Simulation summary

Calculations on a CuInP2S6-type monolayer of CuInP2Se6 (uniform polarization reversal at fixed lattice, starting with the dipole pointing up, s is the path length over all atoms) with r2SCAN+rVV10 (remark: not checked against measurements) yield a height of the mobile cation above the layer's middle at s = 0.28 Å of 1.04 Å, a height of the mobile cation above the layer's middle at s = 0.55 Å of 0.78 Å, a height of the mobile cation above the layer's middle at s = 0.83 Å of 0.52 Å, a height of the mobile cation above the layer's middle at s = 1.09 Å of 0.27 Å and a height of the mobile cation above the layer's middle at s = 1.38 Å of 0.00 Å.